Relaxed structures from a DFT study of Cl substituting for Si at the coincidence interface of Si-terminated NiSi2(111) with N-terminated TiN(111)

They can include metastable forms and reference structures, such as a clean host or a free molecule. Learned potentials proposed many of the starting structures, and made any amorphous part.

A slab (N48Ni36Si72Ti36), relaxed in r2SCAN with the first 45 atoms held:
192
Lattice="9.52 3.2978 0 -7.616 6.5957 0 0 0 37.05" pbc="T T F"
Ti 0.306 1.656 12.431
Ti 2.287 3.661 12.417
Ti -0.454 4.377 12.404
Ti -3.348 4.911 12.533
Ti 3.202 8.759 12.548
Ti -2.504 2.222 12.554
Ti 5.094 3.204 12.62
Ti 4.212 5.913 12.556
Ti 1.45 6.527 12.563
Ti -1.447 7.036 12.591
Ti -4.405 7.54 12.559
Ti 0.417 9.352 12.62
N 1.895 2.041 13.598
N -0.888 2.814 13.59
N 1.159 4.834 13.589
N 6.697 3.858 13.659
N -1.688 5.34 13.724
N 0.177 7.631 13.656
N -2.803 8.081 13.655
N 0.099 0.089 13.759
N -3.789 3.319 13.809
N 3.753 4.257 13.755
N -4.71 5.871 13.808
N 3.059 7.093 13.819
Si -4.98 4.329 14.694
Si 1.004 1.163 14.906
Si -1.187 4.036 14.895
Si 2.369 4.491 14.895
Si 6.536 4.207 15.338
Si 0.58 7.601 15.334
Si -3.011 7.752 15.336
Ni -3.132 3.182 15.876
Ni -4.908 6.486 15.88
Ni 2.627 6.594 15.879
Ni 0.74 3.223 16.095
Ni 8.427 3.162 16.114
Ni 4.562 3.312 16.117
Ni -1.251 6.493 16.138
Si -1.142 2.089 16.631
Si 2.664 2.154 16.641
Si 0.696 5.419 16.644
Si -3.08 5.336 16.718
Si 4.481 5.473 16.72
Si -1.163 8.72 16.693
Si 2.723 8.744 16.725
N 1.996 2.124 6.501
N -0.874 2.677 6.5
N -3.728 3.228 6.519
N 6.744 3.774 6.528
N 3.9 4.327 6.516
N 1.041 4.886 6.5
N -1.82 5.434 6.512
N -4.672 5.974 6.518
N 2.944 7.082 6.52
N 0.085 7.636 6.527
N -2.762 8.175 6.526
N 1.986 9.821 6.516
Ti -1.184 1.028 7.331
Ti 3.579 2.681 7.33
Ti 0.721 3.23 7.297
Ti -2.134 3.782 7.318
Ti -4.991 4.329 7.335
Ti 5.485 4.878 7.342
Ti 2.627 5.426 7.323
Ti -0.233 5.98 7.326
Ti -3.09 6.533 7.337
Ti -5.946 7.077 7.322
Ti 1.67 8.173 7.343
Ti -1.183 8.726 7.362
N 0.393 1.575 8.839
N 2.318 3.772 8.839
N -0.547 4.34 8.835
N 5.162 3.218 8.886
N -3.403 4.881 8.879
N -6.265 5.429 8.883
N 7.048 5.429 8.867
N 4.211 5.973 8.883
N 1.366 6.543 8.866
N -1.489 7.082 8.881
N -4.349 7.61 8.866
N 0.394 9.285 8.886
Ti 1.992 2.111 9.978
Ti -0.881 2.685 9.973
Ti 3.898 4.327 10.014
Ti 1.054 4.89 9.973
Ti -1.818 5.434 9.998
Ti -4.673 5.966 10.036
Ti -7.534 6.525 10.014
Ti 5.785 6.53 10.035
Ti 2.952 7.086 10.043
Ti 6.732 3.783 10.067
Ti 0.102 7.642 10.061
Ti -2.767 8.159 10.06
N 0.719 3.228 11.178
N -2.138 3.797 11.239
N 2.64 5.419 11.249
N -5.958 7.066 11.249
N 3.586 2.629 11.268
N -4.992 4.328 11.297
N 8.289 4.347 11.269
N 5.463 4.866 11.301
N -0.192 6.013 11.258
N -3.068 6.52 11.29
N 1.669 8.198 11.3
N -1.183 8.729 11.346
Si -3.105 3.207 18.185
Si -4.941 6.487 18.191
Si 2.65 6.558 18.189
Si 0.742 3.217 18.308
Si 8.408 3.228 18.323
Si 4.516 3.27 18.324
Si -1.183 6.472 18.34
Ni -1.203 2.139 19.04
Ni 2.654 2.073 19.035
Ni 0.776 5.442 19.039
Ni -1.169 8.725 19.026
Ni -3.085 5.374 19.085
Ni 4.521 5.462 19.089
Ni 2.681 8.72 19.094
Si 0.728 1.035 19.801
Si -1.147 4.326 19.809
Si 2.642 4.3 19.794
Si 6.432 4.334 19.807
Si -3.065 7.591 19.81
Si 0.747 7.628 19.802
Si -4.973 4.326 19.86
Si -1.174 2.137 21.378
Si 2.649 2.099 21.37
Si -3.075 5.403 21.395
Si 0.759 5.418 21.368
Si 4.549 5.447 21.395
Si -1.169 8.723 21.374
Si 2.647 8.719 21.399
Ni 0.725 1.036 22.127
Ni -1.14 4.339 22.141
Ni 2.659 4.29 22.117
Ni 6.45 4.336 22.135
Ni -3.062 7.599 22.135
Ni 0.721 7.613 22.127
Ni -4.974 4.338 22.186
Si -3.046 3.234 22.927
Si 0.734 3.217 22.939
Si 4.58 3.216 22.916
Si 8.349 3.227 22.908
Si -5.004 6.547 22.945
Si 2.633 6.506 22.888
Si -1.165 6.503 22.973
Si -5 4.347 24.5
Si 2.673 4.312 24.473
Si 6.527 4.375 24.54
Si -3.076 7.609 24.47
Si 0.729 7.565 24.482
Si 0.655 1.055 24.559
Si -1.13 4.278 24.574
Ni 2.636 6.498 25.14
Ni 8.346 3.129 25.157
Ni 4.611 3.197 25.194
Ni -3.093 3.28 25.184
Ni 0.799 3.256 25.211
Ni -5.008 6.566 25.23
Ni -1.197 6.511 25.287
Si 4.522 5.427 25.934
Si 2.664 2.163 26.007
Si -3.134 5.458 26.039
Si 0.778 5.45 26.083
Si 2.652 8.614 26.082
Si -1.158 8.71 26.063
Ni -1.171 2.082 26.528
Si 8.391 3.213 27.391
Si 0.637 3.22 27.525
Si -3.184 3.321 27.459
Si 4.566 3.255 27.547
Si -5.073 6.617 27.59
Si -1.228 6.59 27.64
Ni 4.485 5.424 28.131
Ni 2.692 2.214 28.279
Ni -3.193 5.506 28.328
Ni 0.553 5.311 28.352
Ni -1.119 8.818 28.438
Ni 2.665 8.753 28.375
Ni 0.35 1.225 28.625
Si 0.95 7.386 28.818
Si -1.563 2.255 28.893
Si 4.472 7.546 29.058
Si -3.097 7.683 29.05
Si -1.357 4.54 29.206
Si 2.524 4.463 29.193
Si 6.023 4.325 29.49
Si 8.288 2.915 29.904
Si 1.52 2.418 30.244
Si 4.229 5.581 30.527
Si -6.575 6.569 30.507

A slab (ClN48Ni36Si71Ti36), relaxed in r2SCAN with the first 45 atoms held:
192
Lattice="9.52 3.2978 0 -7.616 6.5957 0 0 0 37.05" pbc="T T F"
Ti 0.306 1.656 12.431
Ti 2.287 3.661 12.417
Ti -0.454 4.377 12.404
Ti -3.348 4.911 12.533
Ti 3.202 8.759 12.548
Ti -2.504 2.222 12.554
Ti 5.094 3.204 12.62
Ti 4.212 5.913 12.556
Ti 1.45 6.527 12.563
Ti -1.447 7.036 12.591
Ti -4.405 7.54 12.559
Ti 0.417 9.352 12.62
N 1.895 2.041 13.598
N -0.888 2.814 13.59
N 1.159 4.834 13.589
N 6.697 3.858 13.659
N -1.688 5.34 13.724
N 0.177 7.631 13.656
N -2.803 8.081 13.655
N 0.099 0.089 13.759
N -3.789 3.319 13.809
N 3.753 4.257 13.755
N -4.71 5.871 13.808
N 3.059 7.093 13.819
Si -4.98 4.329 14.694
Si 1.004 1.163 14.906
Si -1.187 4.036 14.895
Si 2.369 4.491 14.895
Si 6.536 4.207 15.338
Si 0.58 7.601 15.334
Si -3.011 7.752 15.336
Ni -3.132 3.182 15.876
Ni -4.908 6.486 15.88
Ni 2.627 6.594 15.879
Ni 0.74 3.223 16.095
Ni 8.427 3.162 16.114
Ni 4.562 3.312 16.117
Ni -1.251 6.493 16.138
Si -1.142 2.089 16.631
Si 2.664 2.154 16.641
Si 0.696 5.419 16.644
Si -3.08 5.336 16.718
Si 4.481 5.473 16.72
Si -1.163 8.72 16.693
Si 2.723 8.744 16.725
N 1.996 2.124 6.501
N -0.874 2.677 6.5
N -3.728 3.229 6.519
N 6.744 3.774 6.528
N 3.9 4.327 6.516
N 1.041 4.886 6.5
N -1.82 5.434 6.512
N -4.672 5.974 6.518
N 2.944 7.082 6.52
N 0.085 7.636 6.527
N -2.762 8.175 6.526
N 1.986 9.821 6.516
Ti -1.184 1.028 7.331
Ti 3.579 2.681 7.33
Ti 0.721 3.23 7.297
Ti -2.134 3.782 7.318
Ti -4.992 4.329 7.335
Ti 5.485 4.878 7.342
Ti 2.627 5.426 7.323
Ti -0.233 5.98 7.326
Ti -3.09 6.533 7.337
Ti -5.946 7.078 7.322
Ti 1.67 8.173 7.342
Ti -1.183 8.726 7.362
N 0.393 1.575 8.839
N 2.318 3.772 8.839
N -0.547 4.34 8.835
N 5.162 3.218 8.886
N -3.403 4.881 8.879
N -6.265 5.43 8.883
N 7.048 5.429 8.867
N 4.211 5.973 8.883
N 1.366 6.543 8.866
N -1.489 7.083 8.881
N -4.349 7.61 8.865
N 0.394 9.285 8.886
Ti 1.992 2.111 9.978
Ti -0.881 2.685 9.973
Ti 3.898 4.327 10.013
Ti 1.054 4.89 9.973
Ti -1.818 5.434 9.998
Ti -4.673 5.966 10.036
Ti -7.534 6.525 10.013
Ti 5.785 6.53 10.035
Ti 2.951 7.086 10.043
Ti 6.731 3.783 10.066
Ti 0.102 7.642 10.062
Ti -2.766 8.159 10.06
N 0.719 3.228 11.178
N -2.138 3.797 11.239
N 2.64 5.42 11.249
N -5.958 7.066 11.249
N 3.586 2.629 11.268
N -4.992 4.328 11.297
N 8.289 4.347 11.269
N 5.463 4.866 11.301
N -0.192 6.013 11.259
N -3.069 6.52 11.29
N 1.669 8.198 11.301
N -1.183 8.73 11.346
Si -3.102 3.207 18.185
Si -4.94 6.487 18.19
Si 2.653 6.56 18.19
Si 0.746 3.218 18.308
Si 8.407 3.228 18.323
Si 4.517 3.269 18.324
Si -1.184 6.468 18.339
Ni -1.198 2.139 19.04
Ni 2.658 2.072 19.04
Ni 0.779 5.443 19.039
Ni -1.17 8.72 19.023
Ni -3.086 5.373 19.089
Ni 4.526 5.462 19.088
Ni 2.681 8.726 19.09
Si 0.733 1.037 19.808
Si -1.145 4.326 19.806
Si 2.645 4.3 19.794
Si 6.437 4.33 19.801
Si -3.064 7.589 19.815
Si 0.749 7.628 19.799
Si -4.977 4.327 19.861
Si -1.167 2.133 21.375
Si 2.653 2.1 21.375
Si -3.081 5.399 21.398
Si 0.756 5.416 21.367
Si 4.554 5.443 21.393
Si -1.174 8.713 21.369
Si 2.644 8.725 21.395
Ni 0.732 1.037 22.143
Ni -1.14 4.333 22.139
Ni 2.662 4.294 22.115
Ni 6.458 4.322 22.124
Ni -3.064 7.593 22.147
Ni 0.72 7.615 22.119
Ni -4.99 4.337 22.187
Si -3.052 3.225 22.894
Si 0.74 3.221 22.939
Si 4.585 3.211 22.915
Si 8.357 3.224 22.904
Si 2.624 6.505 22.892
Si -5 6.545 22.967
Si -1.166 6.497 22.967
Si 2.682 4.295 24.46
Si -5.007 4.363 24.492
Si 6.544 4.367 24.528
Si -3.08 7.601 24.494
Si 0.709 7.579 24.457
Si 0.667 1.084 24.58
Si -1.147 4.251 24.574
Ni -3.127 3.279 25.135
Ni 8.366 3.135 25.16
Ni 4.611 3.197 25.193
Ni 0.82 3.27 25.218
Ni 2.608 6.497 25.169
Ni -1.193 6.51 25.283
Ni -5.006 6.559 25.274
Si 4.549 5.41 25.883
Si 2.674 2.151 26.037
Si 0.715 5.411 26.049
Si 2.652 8.677 26.012
Si -3.122 5.433 26.058
Si -1.141 8.716 26.063
Ni -1.17 2.142 26.474
Si -3.077 3.262 27.437
Si 8.411 3.254 27.409
Si 2.613 6.451 27.526
Si 0.713 3.157 27.602
Si 4.598 3.214 27.561
Si -1.189 6.565 27.655
Si -5.076 6.585 27.751
Ni 4.558 5.421 28.069
Ni 2.713 2.21 28.289
Ni -3.091 5.446 28.332
Ni 0.69 5.357 28.329
Ni 2.631 8.563 28.28
Ni -1.066 8.816 28.407
Ni 0.453 1.07 28.608
Si -1.352 2.304 28.875
Si 2.692 4.379 29.111
Si 0.771 7.445 29.062
Si 4.574 7.507 29.101
Si -3.072 7.667 29.056
Si 6.166 4.349 29.401
Si -1.205 4.585 29.41
Si 8.499 3.084 29.908
Si 4.369 5.467 30.517
Cl -1.202 4.906 31.468

A slab (N48Ni36Si72Ti36), relaxed in r2SCAN with the first 45 atoms held:
192
Lattice="9.52 3.2978 0 -7.616 6.5957 0 0 0 37.05" pbc="T T F"
Ti 0.306 1.656 12.431
Ti 2.287 3.661 12.417
Ti -0.454 4.377 12.404
Ti -3.348 4.911 12.533
Ti 3.202 8.759 12.548
Ti -2.504 2.222 12.554
Ti 5.094 3.204 12.62
Ti 4.212 5.913 12.556
Ti 1.45 6.527 12.563
Ti -1.447 7.036 12.591
Ti -4.405 7.54 12.559
Ti 0.417 9.352 12.62
N 1.895 2.041 13.598
N -0.888 2.814 13.59
N 1.159 4.834 13.589
N 6.697 3.858 13.659
N -1.688 5.34 13.724
N 0.177 7.631 13.656
N -2.803 8.081 13.655
N 0.099 0.089 13.759
N -3.789 3.319 13.809
N 3.753 4.257 13.755
N -4.71 5.871 13.808
N 3.059 7.093 13.819
Si -4.98 4.329 14.694
Si 1.004 1.163 14.906
Si -1.187 4.036 14.895
Si 2.369 4.491 14.895
Si 6.536 4.207 15.338
Si 0.58 7.601 15.334
Si -3.011 7.752 15.336
Ni -3.132 3.182 15.876
Ni -4.908 6.486 15.88
Ni 2.627 6.594 15.879
Ni 0.74 3.223 16.095
Ni 8.427 3.162 16.114
Ni 4.562 3.312 16.117
Ni -1.251 6.493 16.138
Si -1.142 2.089 16.631
Si 2.664 2.154 16.641
Si 0.696 5.419 16.644
Si -3.08 5.336 16.718
Si 4.481 5.473 16.72
Si -1.163 8.72 16.693
Si 2.723 8.744 16.725
N 1.996 2.124 6.501
N -0.874 2.677 6.5
N -3.728 3.229 6.519
N 6.744 3.774 6.528
N 3.9 4.328 6.516
N 1.041 4.886 6.5
N -1.82 5.434 6.512
N -4.672 5.974 6.518
N 2.943 7.082 6.52
N 0.085 7.636 6.527
N -2.762 8.175 6.526
N 1.985 9.821 6.516
Ti -1.184 1.029 7.331
Ti 3.578 2.681 7.33
Ti 0.72 3.23 7.298
Ti -2.135 3.782 7.318
Ti -4.992 4.329 7.335
Ti 5.485 4.878 7.343
Ti 2.626 5.426 7.323
Ti -0.233 5.98 7.326
Ti -3.09 6.533 7.337
Ti -5.947 7.078 7.322
Ti 1.67 8.173 7.343
Ti -1.184 8.726 7.362
N 0.393 1.575 8.839
N 2.318 3.772 8.839
N -0.547 4.34 8.835
N 5.162 3.218 8.886
N -3.403 4.881 8.879
N -6.265 5.43 8.883
N 7.048 5.429 8.867
N 4.211 5.973 8.883
N 1.366 6.543 8.866
N -1.489 7.083 8.881
N -4.349 7.61 8.866
N 0.394 9.285 8.886
Ti 1.992 2.111 9.978
Ti -0.881 2.685 9.974
Ti 3.898 4.327 10.013
Ti 1.054 4.89 9.973
Ti -1.818 5.434 9.998
Ti -4.673 5.966 10.036
Ti -7.534 6.525 10.014
Ti 5.785 6.53 10.035
Ti 2.951 7.086 10.043
Ti 6.732 3.783 10.067
Ti 0.102 7.642 10.062
Ti -2.766 8.16 10.06
N 0.719 3.228 11.178
N -2.138 3.797 11.239
N 2.64 5.42 11.249
N -5.958 7.066 11.249
N 3.586 2.629 11.268
N -4.992 4.328 11.297
N 8.289 4.347 11.269
N 5.463 4.866 11.301
N -0.192 6.013 11.259
N -3.068 6.52 11.29
N 1.669 8.198 11.301
N -1.183 8.73 11.346
Si -3.104 3.209 18.185
Si -4.945 6.49 18.188
Si 2.651 6.559 18.189
Si 0.746 3.22 18.308
Si 8.408 3.229 18.322
Si 4.515 3.271 18.325
Si -1.187 6.471 18.339
Ni -1.198 2.141 19.034
Ni 2.655 2.075 19.045
Ni 0.774 5.445 19.04
Ni -1.17 8.723 19.025
Ni -3.093 5.378 19.084
Ni 4.525 5.462 19.089
Ni 2.681 8.724 19.093
Si 0.73 1.036 19.808
Si -1.153 4.328 19.801
Si 2.642 4.304 19.794
Si 6.438 4.335 19.799
Si -3.065 7.592 19.815
Si 0.748 7.63 19.805
Si -4.978 4.327 19.864
Si -1.164 2.14 21.369
Si 2.653 2.102 21.379
Si -3.089 5.404 21.393
Si 0.751 5.421 21.367
Si 4.556 5.443 21.394
Si -1.169 8.722 21.37
Si 2.645 8.723 21.398
Ni 0.729 1.036 22.143
Ni -1.156 4.341 22.127
Ni 2.658 4.301 22.119
Ni 6.469 4.335 22.123
Ni 0.721 7.617 22.13
Ni -4.988 4.332 22.193
Ni -3.061 7.597 22.15
Si -3.054 3.23 22.919
Si 0.725 3.228 22.918
Si 4.591 3.222 22.89
Si 8.355 3.226 22.919
Si 2.624 6.511 22.901
Si -5 6.542 22.953
Si -1.167 6.499 22.972
Si 2.674 4.302 24.457
Si -5.008 4.353 24.5
Si 6.557 4.377 24.528
Si -3.071 7.601 24.489
Si 0.714 7.578 24.467
Si 0.656 1.081 24.573
Si -1.171 4.269 24.555
Ni 8.363 3.127 25.186
Ni 4.634 3.21 25.154
Ni -3.128 3.283 25.179
Ni 0.775 3.281 25.186
Ni 2.61 6.496 25.185
Ni -1.189 6.51 25.295
Ni -5.008 6.552 25.26
Si 2.674 2.175 25.917
Si 4.543 5.4 25.914
Si 2.652 8.674 26.019
Si -3.124 5.443 26.06
Si 0.723 5.41 26.057
Si -1.141 8.712 26.077
Ni -1.171 2.104 26.468
Si 0.669 3.142 27.549
Si -3.062 3.249 27.482
Si 4.621 3.192 27.521
Si 8.44 3.268 27.458
Si 2.632 6.445 27.546
Si -5.052 6.568 27.714
Si -1.178 6.569 27.655
Ni 2.707 2.229 28.113
Ni 4.549 5.371 28.119
Ni -3.098 5.459 28.345
Ni 2.632 8.574 28.285
Ni 0.73 5.325 28.355
Ni -1.078 8.794 28.436
Ni 0.627 1.083 28.824
Si -1.308 2.187 28.876
Si 0.773 7.427 29.07
Si 4.561 7.503 29.096
Si -1.216 4.498 29.178
Si -3.13 7.694 29.196
Si 2.659 4.326 29.272
Si 6.184 4.304 29.42
Si 8.604 3.012 29.974
Si 2.398 1.982 30.341
Si 4.418 5.481 30.546
